1. Cu7Ge (space group #225): PET-OMAD-S (machine-learned potential) longitudinal speed of sound in a polycrystal 4.652 km/s, transverse speed of sound in a polycrystal 2.180 km/s, elastic Debye temperature 321.4 K
2. half-Heusler TiPtGe (space group F-43m): r2SCAN longitudinal speed of sound in a polycrystal 5.092 km/s, transverse speed of sound in a polycrystal 2.605 km/s, elastic Debye temperature 334.3 K
3. ordered Zn0.5Cd0.5AlAsO (space group #4): PBEsol longitudinal speed of sound in a polycrystal 4.819 km/s, transverse speed of sound in a polycrystal 2.306 km/s, elastic Debye temperature 298.0 K
4. ordered TlI0.25Cl0.75 (space group #8): rVV10 longitudinal speed of sound in a polycrystal 2.079 km/s, transverse speed of sound in a polycrystal 0.970 km/s, elastic Debye temperature 101.3 K
5. AlAg3Sr2 (space group #8): PBEsol longitudinal speed of sound in a polycrystal 3.513 km/s, transverse speed of sound in a polycrystal 1.769 km/s, elastic Debye temperature 203.7 K
6. Pd2Si (space group #225): MACE-MPA-0 (machine-learned potential) longitudinal speed of sound in a polycrystal 4.812 km/s, transverse speed of sound in a polycrystal 2.289 km/s, elastic Debye temperature 306.2 K; vs experiment: Pd2Si (P-62m): Debye temperature 337 K (calorimetric, low-temperature specific heat)
7. Cu2Ga2SeS3 (space group C2): HSEsol longitudinal speed of sound in a polycrystal 5.288 km/s, transverse speed of sound in a polycrystal 2.799 km/s, elastic Debye temperature 348.8 K
8. Nb2Hf2TiTaSi4 (space group #10): PBEsol longitudinal speed of sound in a polycrystal 6.156 km/s, transverse speed of sound in a polycrystal 3.665 km/s, elastic Debye temperature 479.0 K